Relaxed structures from a DFT study of these cases:
- a Ge dangling bond (backed by two Si and one Ge) with added F near the interface of SiO2 on relaxed Si0.5Ge0.5(001)
- a Ge dangling bond (backed by two Si and one Ge) near the interface of SiO2 on relaxed Si0.5Ge0.5(001)

They can include metastable forms and reference structures, such as a clean host or a free molecule. Learned potentials proposed many of the starting structures, and made any amorphous part.

A periodic cell (FGe47H3O72Si89), relaxed in r2SCAN:
212
Lattice="11.1006 0 0 0 11.1006 0 0.0499 0.6202 30.3851" pbc="T T T"
O 10.414 5.564 0.119
O 10.947 0.368 0.319
O 5.372 9.187 0.386
O 3.532 10.96 0.43
Ge 6.634 1.16 0.511
Ge 1.671 7.327 0.476
Si 4.689 4.78 0.691
Si 6.612 6.299 0.724
Si 0.962 1.476 0.781
Si 9.925 10.278 0.806
Si 9.518 4.456 0.899
Si 5.847 8.306 1.692
Si 2.709 0.325 1.806
Ge 5.621 2.932 1.912
Si 2.845 5.744 1.87
Ge 0.101 8.572 1.929
Si 8.225 0.167 2.04
Ge 10.978 3.043 2.094
Si 8.186 5.651 2.318
Ge 4.227 7.19 3.219
Ge 4.117 1.592 3.285
Si 1.452 4.388 3.304
Ge 9.721 7.18 3.349
Si 6.97 9.745 3.293
Si 1.528 9.907 3.297
Ge 9.591 1.582 3.447
Si 6.926 4.172 3.547
Ge 5.523 11.183 4.642
Ge 0.028 0.135 4.692
Si 2.781 2.997 4.706
Ge 0.026 5.722 4.717
Ge 5.5 5.686 4.734
Si 2.853 8.54 4.694
Si 8.359 8.53 4.764
Si 8.32 2.926 4.921
Ge 1.421 1.574 6.095
Si 4.105 4.343 6.143
Ge 1.454 7.135 6.092
Ge 6.981 7.085 6.109
Si 4.151 9.886 6.12
Si 9.718 9.892 6.129
Ge 6.924 1.464 6.152
Si 9.726 4.355 6.159
Ge 0.033 2.982 7.526
Ge 5.54 2.958 7.507
Si 2.756 5.705 7.518
Si 8.335 5.694 7.524
Ge 0.029 8.53 7.513
Ge 5.572 8.528 7.5
Si 2.775 11.248 7.493
Si 8.339 11.214 7.527
Ge 9.703 1.549 8.893
Ge 4.116 1.561 8.903
Si 6.978 4.316 8.901
Si 1.415 4.354 8.925
Ge 4.141 7.11 8.89
Ge 9.688 7.115 8.906
Si 1.431 9.892 8.914
Si 6.974 9.878 8.91
Si 2.783 2.996 10.293
Si 8.357 2.959 10.28
Ge 5.548 5.684 10.28
Ge 11.084 5.69 10.313
Si 2.788 8.515 10.297
Si 8.313 8.523 10.29
Ge 0.018 11.249 10.312
Ge 5.559 11.258 10.284
Ge 1.439 1.601 11.7
Ge 6.984 1.585 11.681
Si 4.138 4.34 11.693
Si 9.688 4.305 11.702
Ge 1.417 7.093 11.702
Ge 6.952 7.106 11.682
Si 4.16 9.884 11.663
Si 9.665 9.883 11.662
Si 8.298 5.666 13.046
Ge 11.05 8.51 13.042
Si 2.854 11.292 13.029
Ge 0.029 2.999 13.135
Ge 5.61 3.054 13.08
Si 2.756 5.648 13.11
Ge 5.522 8.511 13.086
Si 8.317 11.241 13.059
Si 1.396 9.957 14.291
Ge 4.287 1.564 14.439
Ge 9.698 6.977 14.438
Si 7.003 9.822 14.444
Ge 9.626 1.611 14.456
Ge 4.055 7.111 14.485
Si 1.456 4.303 14.604
Si 6.912 4.48 14.556
Si 2.577 8.539 15.718
Ge 10.935 11.102 15.715
Si 8.299 3.067 15.838
Si 8.299 8.37 15.79
Si 2.906 2.878 15.894
Ge 5.713 11.215 15.874
Ge 0.041 5.712 16
Ge 5.469 5.876 16.017
Ge 3.649 10.304 16.872
Si 10.088 9.274 16.957
Si 0.824 7.735 17.093
O 0.6 0.772 17.184
Si 7.153 1.544 17.167
Si 2.192 1.079 17.318
Si 4.253 4.253 17.277
Ge 9.786 4.174 17.401
Si 6.892 7.313 17.35
H 10.766 3.103 17.876
O 8.408 0.89 18.036
O 7.589 6.198 18.302
O 3.226 4.932 18.408
O 6.37 8.484 18.387
Si 5.643 2.732 18.456
F 3.683 9.693 18.531
O 9.791 9.787 18.494
O 1.127 7.648 18.724
Si 8.814 5.543 19.131
O 4.516 1.815 19.191
Si 8.946 10.983 19.183
Si 2.939 1.564 19.474
O 9.873 6.72 19.514
O 6.596 3.293 19.64
O 0.848 5.192 19.568
Si 2.299 4.503 19.671
O 2.088 2.922 19.768
Si 0.363 6.72 19.81
Si 6.582 9.118 19.873
O 7.62 10.351 19.863
O 9.913 0.632 20.266
O 5.201 9.662 20.518
O 8.223 4.995 20.553
O 2.983 0.768 20.868
Si 6.798 4.288 20.887
O 5.544 5.309 20.89
O 7.13 7.974 20.911
O 2.956 4.974 21.062
O 3.938 7.387 21.066
O 0.669 7.183 21.321
Si 4.19 5.867 21.558
Si 4.346 8.851 21.63
Si 10.38 11.349 21.779
O 9.75 9.878 21.996
O 3.033 9.624 22.132
O 0.857 11.227 22.118
O 6.85 3.436 22.248
Si 2.468 11.145 22.197
Si 6.855 7.88 22.508
O 9.759 1.294 22.829
O 5.42 8.579 22.841
Si 0.537 6.93 22.909
O 6.869 6.345 23.004
O 4.208 5.772 23.176
O 10.977 5.5 23.262
O 8.002 8.57 23.374
Si 9.504 9.097 23.377
O 3.053 0.676 23.573
O 1.972 7.042 23.62
O 10.66 8.014 23.573
Si 6.528 3.014 23.774
O 5.122 2.244 23.89
O 9.713 3.495 24.148
Si 9.246 1.975 24.195
O 7.635 1.946 24.261
Si 3.205 6.302 24.336
Si 10.079 4.999 24.508
Si 7.146 5.872 24.535
O 9.551 10.067 24.632
Si 3.995 1.396 24.677
O 6.562 4.365 24.685
O 8.743 5.875 24.734
O 2.736 5.033 25.202
O 3.918 7.374 25.304
O 3.089 2.454 25.488
O 9.825 1.305 25.554
O 6.489 6.933 25.575
O 4.65 11.488 25.784
O 10.896 5.067 25.894
Si 10.145 10.854 25.868
O 0.645 10.633 26.006
Si 3.149 3.874 26.236
Si 5.17 7.552 26.31
O 5.251 9.113 26.745
O 4.588 4.162 26.913
Si 4.484 10.509 27.08
O 9.46 10.279 27.222
O 2.897 10.26 27.296
Si 1.432 10.892 27.402
O 2.136 3.849 27.47
Si 10.609 5.018 27.476
O 1.374 1.369 27.685
O 4.956 6.674 27.656
O 9.103 5.529 27.809
O 10.798 3.499 28.053
Si 5.143 5.12 28.087
O 6.693 4.686 28.248
O 0.564 6.031 28.188
Si 1.175 2.849 28.269
O 5.002 11.139 28.506
Si 10.143 9.699 28.569
O 0.61 10.155 28.588
O 10.19 8.098 28.71
Si 7.967 5.377 28.947
Si 0.147 7.046 29.382
O 4.395 4.948 29.516
O 7.439 6.778 29.622
H 7.413 2.302 29.667
O 1.582 2.835 29.827
O 9.318 10.308 29.813
O 8.577 4.429 30.133
Si 5.043 11.26 30.148
H 2.755 8.947 30.349

A periodic cell (FGe47H3O72Si89), relaxed in r2SCAN:
212
Lattice="11.1006 0 0 0 11.1006 0 0.0499 0.6202 30.3851" pbc="T T T"
O 10.383 5.6 0.15
O 10.922 0.373 0.316
O 5.356 9.194 0.404
O 3.517 10.967 0.437
Ge 6.619 1.175 0.521
Ge 1.661 7.341 0.487
Si 4.674 4.798 0.694
Si 6.599 6.31 0.731
Si 0.942 1.477 0.774
Si 9.904 10.281 0.803
Si 9.498 4.469 0.912
Si 5.833 8.312 1.705
Si 2.686 0.333 1.809
Ge 5.599 2.945 1.91
Si 2.83 5.756 1.874
Ge 0.081 8.581 1.93
Si 8.209 0.174 2.038
Ge 10.964 3.05 2.085
Si 8.163 5.657 2.328
Ge 4.208 7.2 3.223
Ge 4.094 1.605 3.28
Si 1.431 4.398 3.297
Ge 9.7 7.191 3.346
Si 6.952 9.757 3.293
Si 1.506 9.915 3.296
Ge 9.575 1.591 3.441
Si 6.897 4.18 3.55
Ge 5.501 0.095 4.632
Ge 0.007 0.144 4.687
Si 2.756 3.009 4.698
Ge 5.475 5.696 4.734
Ge 11.104 5.73 4.707
Si 2.829 8.548 4.691
Si 8.339 8.541 4.76
Si 8.296 2.931 4.914
Ge 6.897 1.472 6.146
Ge 1.398 1.585 6.084
Si 4.075 4.354 6.133
Si 9.701 4.364 6.145
Ge 1.427 7.142 6.084
Ge 6.958 7.097 6.098
Si 4.129 9.899 6.107
Si 9.695 9.904 6.123
Si 2.755 0.16 7.477
Ge 5.507 2.97 7.492
Ge 11.105 2.989 7.508
Si 2.725 5.711 7.509
Si 8.309 5.704 7.506
Ge 5.548 8.541 7.483
Ge 11.104 8.538 7.501
Si 8.311 11.222 7.52
Ge 4.089 1.573 8.894
Ge 9.672 1.564 8.879
Si 6.946 4.328 8.877
Si 1.383 4.352 8.91
Ge 4.113 7.126 8.862
Ge 9.659 7.122 8.889
Si 1.408 9.908 8.888
Si 6.945 9.885 8.901
Ge 5.516 5.699 10.246
Si 2.739 2.99 10.285
Si 8.318 2.976 10.258
Ge 11.048 5.688 10.288
Si 2.765 8.536 10.264
Si 8.282 8.522 10.274
Ge 5.542 11.279 10.273
Ge 11.091 11.259 10.284
Si 4.106 4.352 11.647
Ge 1.389 7.105 11.642
Si 4.128 9.912 11.635
Si 9.643 9.889 11.627
Ge 1.384 1.601 11.704
Ge 6.97 1.601 11.681
Si 9.637 4.32 11.682
Ge 6.915 7.106 11.664
Ge 5.567 3.076 13.045
Si 2.726 5.67 13.04
Si 8.249 5.665 13.043
Ge 5.502 8.548 13.042
Ge 11.023 8.501 12.984
Si 2.8 11.277 13.026
Si 8.329 11.255 13.044
Ge 11.042 2.999 13.122
Si 1.334 9.911 14.276
Ge 4.224 1.608 14.402
Ge 9.648 7.02 14.392
Ge 4.028 7.14 14.397
Si 6.998 9.854 14.398
Ge 9.603 1.582 14.52
Si 1.39 4.345 14.506
Si 6.866 4.46 14.552
Si 2.539 8.48 15.7
Si 2.781 2.935 15.829
Si 8.363 8.491 15.773
Ge 0.04 11.252 15.799
Ge 5.696 11.259 15.795
Si 8.179 2.999 15.896
Ge 11.082 5.724 15.913
Ge 5.452 5.955 15.922
Ge 3.657 10.294 16.71
Si 1.992 0.96 16.925
Si 10.202 9.395 16.955
Si 4.046 4.468 17.149
Si 0.775 7.687 17.085
Si 7.072 1.442 17.312
Ge 9.772 4.135 17.285
Si 6.934 7.356 17.28
H 10.773 3.068 17.75
O 5.154 3.659 18.023
O 8.402 0.784 18.053
O 3.048 5.219 18.231
O 7.596 6.187 18.185
O 6.424 8.496 18.356
F 3.819 9.919 18.428
O 9.885 9.778 18.531
O 2.032 0.892 18.579
O 0.941 7.519 18.724
Si 5.414 2.234 18.8
Si 8.715 5.372 19.015
Si 9.002 10.94 19.228
Si 3.188 1.607 19.493
Si 2.33 4.641 19.58
O 0.773 5.065 19.583
O 2.508 3.068 19.658
O 9.726 6.474 19.671
Si 0.231 6.578 19.839
Si 6.632 9.074 19.859
O 7.724 10.259 19.941
O 6.103 2.638 20.223
O 7.984 4.525 20.188
O 9.94 0.666 20.277
O 5.266 9.693 20.469
Si 6.646 3.991 20.926
O 5.51 5.142 20.889
O 7.093 7.884 20.883
O 3.344 0.973 20.968
O 2.903 5.222 20.959
O 4.132 7.428 21.148
O 0.604 7.127 21.307
Si 4.237 5.87 21.556
Si 4.454 8.93 21.646
Si 10.524 11.423 21.762
O 10.033 9.908 22.016
O 1.033 11.451 21.959
O 3.117 9.72 22.065
Si 2.631 11.27 22.167
O 7.003 3.546 22.422
Si 6.905 7.905 22.499
O 9.858 1.304 22.854
Si 0.596 6.915 22.905
O 5.547 8.742 22.858
O 6.819 6.402 23.073
O 4.218 5.667 23.164
O 8.16 8.559 23.215
O 11.06 5.486 23.297
Si 9.643 9.11 23.353
O 2.063 7.049 23.546
O 3.141 0.698 23.609
O 10.771 8.013 23.622
Si 6.617 3.053 23.904
O 5.203 2.291 23.979
Si 9.328 1.978 24.223
O 9.776 3.503 24.188
O 7.717 1.955 24.345
Si 3.256 6.29 24.312
Si 10.127 5.015 24.526
Si 7.192 5.915 24.58
O 9.565 10.059 24.626
Si 4.051 1.439 24.723
O 8.798 5.914 24.684
O 6.632 4.407 24.816
O 2.732 5.082 25.234
O 4.022 7.368 25.234
O 3.096 2.492 25.482
O 9.921 1.29 25.564
O 6.585 6.988 25.642
O 4.676 11.532 25.842
O 10.91 5.101 25.928
Si 10.18 10.827 25.866
O 0.674 10.569 26.014
Si 3.138 3.901 26.247
Si 5.215 7.572 26.308
O 5.26 9.132 26.751
O 4.575 4.171 26.932
Si 4.5 10.524 27.11
O 9.473 10.273 27.216
O 2.915 10.265 27.325
Si 1.442 10.88 27.412
O 2.113 3.851 27.468
Si 10.602 5.019 27.502
O 4.945 6.689 27.64
O 1.361 1.365 27.655
O 9.094 5.535 27.817
O 10.778 3.489 28.052
Si 5.132 5.141 28.092
O 0.558 6.009 28.24
Si 1.158 2.838 28.256
O 6.679 4.703 28.261
O 5.016 11.147 28.534
Si 10.147 9.7 28.571
O 0.612 10.163 28.605
O 10.197 8.099 28.705
Si 7.956 5.392 28.955
Si 0.137 7.052 29.406
O 4.375 4.981 29.517
O 7.428 6.795 29.628
H 7.389 2.312 29.669
O 1.57 2.816 29.812
O 9.307 10.305 29.807
O 8.565 4.443 30.138
Si 5.035 11.27 30.173
H 2.743 8.96 30.356
